Task: estimate the G0W0 from r2SCAN (with r2SCAN's spin-orbit coupling added) result for AlGeO<sub>6</sub>As (space group P1, No. 1).
Answer: theoretical least direct gap by G0W0 with spin-orbit coupling 7.05 eV and theoretical excess of the least direct gap over the band gap by G0W0 with spin-orbit coupling 0.16 eV

Task: estimate the G0W0 from r2SCAN (with r2SCAN's spin-orbit coupling added) result for MgTlLi<sub>2</sub>SbSe<sub>4</sub> (space group P6<sub>3</sub>mc, No. 186).
Answer: theoretical least direct gap by G0W0 with spin-orbit coupling 1.18 eV and theoretical excess of the least direct gap over the band gap by G0W0 with spin-orbit coupling 0.02 eV